DFT results

According to r2SCAN, a Zn atom (bonded to 3 O; to 4 O without the defect; 2.53 Å from the defect) at an O vacancy with one H 3.4 Å away (charge -1; as H on metal; the missing O was bonded to 2 In, 1 Ga and 1 Zn; the metals nearest to the vacant site are In at 1.5 Å, In at 1.8 Å, In at 2.6 Å, In at 2.8 Å and Ga at 3.4 Å) in In-Ga-Zn oxide (amorphous, 2:3:1 metal atomic ratio) (remark: such values missed their lab check; a learned potential made the glass; metals trap two of the electrons, and in HSE06 such forms are almost never as stable as charge +1) has a ⁶⁷Zn quadrupole coupling C_Q (eQV_zz/h) of 50.2 MHz and an EFG asymmetry parameter η of 0.55. According to r2SCAN, a Zn atom (bonded to 4 O; 3.91 Å from the defect) at interstitial H (charge -1; as H on metal; nearest metals Zn at 1.6 Å, In at 2.0 Å, In at 2.7 Å, Zn at 2.7 Å and Zn at 2.8 Å) in amorphous indium-zinc oxide (1:1 In:Zn) (remark: such values missed their lab check; a learned potential made the glass; usually not the lowest form at this charge; includes a lasting rearrangement of the glass) has a ⁶⁷Zn quadrupole coupling C_Q (eQV_zz/h) of -21.6 MHz and an EFG asymmetry parameter η of 0.63. According to LAK on r2SCAN geometries, a Zn atom (bonded to 4 O at 1.89 to 1.99 Å) in amorphous gallium-zinc oxide (1:5 Ga:Zn) (quenched, defect-free, sample ID 6) (remark: such values missed their lab check; a learned potential made the glass) has a ⁶⁷Zn quadrupole coupling C_Q (eQV_zz/h) of 17.7 MHz. At the HSE06 on r2SCAN geometries level, a Zn atom (bonded to 4 O; 2.64 Å from the defect) at interstitial H (charge -1; as a hydroxyl; nearest metals Zn at 2.4 Å, Ga at 2.6 Å, Zn at 2.6 Å, Ga at 2.7 Å and Zn at 2.8 Å) in amorphous In-Ga-Zn oxide (In:Ga:Zn = 1:1:4) (remark: such values missed their lab check; a learned potential made the glass; the structure isn't a minimum in HSE06; it may ionize in a larger cell; metals trap two of the electrons, and in HSE06 such forms are almost never as stable as charge +1; includes a lasting rearrangement of the glass) shows a ⁶⁷Zn quadrupole coupling C_Q (eQV_zz/h) of -17.4 MHz. According to HSE06 on r2SCAN geometries, a Zn atom (bonded to 5 O; 2.63 Å from the defect) at interstitial H (charge -1; as a hydroxyl; nearest metals Zn at 2.5 Å, In at 2.5 Å, Zn at 2.6 Å, In at 2.7 Å and Zn at 2.7 Å) in amorphous indium-zinc oxide (1:3 In:Zn) (remark: such values missed their lab check; a learned potential made the glass; it may ionize in a larger cell; metals trap two of the electrons, and in HSE06 such forms are almost never as stable as charge +1) has a ⁶⁷Zn quadrupole coupling C_Q (eQV_zz/h) of 24.7 MHz. According to HSE06 on r2SCAN geometries, a Zn atom (bonded to 4 O; 3.87 Å from the defect) at an O vacancy with two H 4.3 Å away (charge 0; as two H on metals; the missing O was bonded to 4 In; the metals nearest to the vacant site are In at 2.2 Å, In at 2.7 Å, In at 2.7 Å, In at 2.9 Å and Zn at 3.0 Å) in amorphous indium-zinc oxide (1:2 In:Zn) (remark: such values missed their lab check; a learned potential made the glass; includes a lasting rearrangement of the glass) has a ⁶⁷Zn quadrupole coupling C_Q (eQV_zz/h) of 22.4 MHz. At the LAK on r2SCAN geometries level, a Zn atom (bonded to 4 O at 1.89 to 2.02 Å) in In-Ga-Zn oxide (amorphous, 2:1:3 metal atomic ratio) (quenched, defect-free, sample ID 7) (remark: such values missed their lab check; a learned potential made the glass) shows a ⁶⁷Zn quadrupole coupling C_Q (eQV_zz/h) of 13.9 MHz. At the r2SCAN level, a Zn atom (bonded to 4 O; 3.72 Å from the defect) at an O vacancy with one H 3.7 Å away (charge -1; as H on metal; the missing O was bonded to 1 In and 2 Zn; the metals nearest to the vacant site are Zn at 1.7 Å, In at 1.8 Å, Zn at 1.8 Å, Zn at 3.0 Å and In at 3.4 Å) in amorphous indium-zinc oxide (2:1 In:Zn) (remark: such values missed their lab check; a learned potential made the glass; it may ionize in a larger cell; metals trap two of the electrons, and in HSE06 such forms are almost never as stable as charge +1) shows a ⁶⁷Zn quadrupole coupling C_Q (eQV_zz/h) of 20.1 MHz and an EFG asymmetry parameter η of 0.34. According to r2SCAN, a Zn atom (bonded to 4 O; 3.28 Å from the defect) at interstitial H (charge -1; as a hydroxyl; nearest metals Ga at 2.4 Å, Zn at 2.5 Å, Zn at 2.5 Å, Ga at 2.8 Å and Ga at 3.0 Å) in amorphous Ga-Zn oxide (Ga:Zn = 1:1) (remark: such values missed their lab check; a learned potential made the glass; metals trap two of the electrons) has a ⁶⁷Zn quadrupole coupling C_Q (eQV_zz/h) of 33.2 MHz and an EFG asymmetry parameter η of 0.81. At the r2SCAN level, a Zn atom (bonded to 4 O; 3.87 Å from the defect) at interstitial H (charge -1; as a hydroxyl; nearest metals Zn at 2.4 Å, Zn at 2.5 Å, Zn at 2.6 Å, Zn at 2.6 Å and Ga at 3.2 Å) in amorphous gallium-zinc oxide (1:2 Ga:Zn) (remark: such values missed their lab check; a learned potential made the glass; metals trap two of the electrons, and in HSE06 such forms are almost never as stable as charge +1; includes a lasting rearrangement of the glass) shows a ⁶⁷Zn quadrupole coupling C_Q (eQV_zz/h) of 27.6 MHz and an EFG asymmetry parameter η of 0.23. According to HSE06 on r2SCAN geometries, a Zn atom (bonded to 5 O; to 4 O without the defect; 2.87 Å from the defect) at interstitial H (charge -1; as a hydroxyl; nearest metals Ga at 2.5 Å, Zn at 2.7 Å, Ga at 2.8 Å, Zn at 2.9 Å and In at 2.9 Å) in In-Ga-Zn oxide (amorphous, 1:3:6 metal atomic ratio) (remark: such values missed their lab check; a learned potential made the glass; metals trap two of the electrons, and in HSE06 such forms are almost never as stable as charge +1; includes a lasting rearrangement of the glass) has a ⁶⁷Zn quadrupole coupling C_Q (eQV_zz/h) of 21.6 MHz. At the LAK on r2SCAN geometries level, a Zn atom (bonded to 4 O at 1.85 to 2.14 Å) in amorphous InGaZnO4 (cooled at 3 K/ps) (defect-free, quenched sample 6) (remark: such values missed their lab check; a learned potential made the glass) shows a ⁶⁷Zn quadrupole coupling C_Q (eQV_zz/h) of 34.2 MHz.